Computed values

Within r²SCAN, Mn4AlB4 (space group Immm) is found to have a ferromagnetic stabilization energy relative to the lowest competing magnetic order of -12 meV per magnetic atom. Rh$_{2}$Te$_{3}$ (rhodium telluride) (space group P$\bar{3}$1m, trigonal) was studied in r²SCAN (remark: the magnetic order is undecided), where its ferromagnetic stabilization energy relative to the lowest competing magnetic order equals 1 meV per magnetic atom. PaIr2BeB (space group I4mm) was studied in r²SCAN (remark: the magnetic order is undecided), where its ferromagnetic stabilization energy relative to the lowest competing magnetic order equals 0.0 meV per magnetic atom. Within r²SCAN+rVV10, infinite-layer SrFeO2 (space group P4/mmm) is found to have a ferromagnetic stabilization energy relative to the lowest competing magnetic order of -135 meV per magnetic atom. Within r²SCAN+rVV10, Ag$_{2}$FeGaTe$_{4}$ (silver iron gallium telluride) (space group P$\bar{4}$m2, tetragonal) is found to have a ferromagnetic stabilization energy relative to the lowest competing magnetic order of -315 meV per magnetic atom.